crystal, system, theory, remark, stable charge state with the Fermi level at the VBM of monoclinic HfO2 [e], lowest-energy charge state with E_F at the CBM of monoclinic HfO2 [e]
"O-deficient site (V_O) with 2 H added, close to the monoclinic HfO2(001)/a-SiO2 interface", "depth in a-SiO2 = 2.0 Å, relative to interface 1", HISS, one site in one model; shallow levels aren't counted; the passivant doesn't stay bonded at the defect, 4, 0.00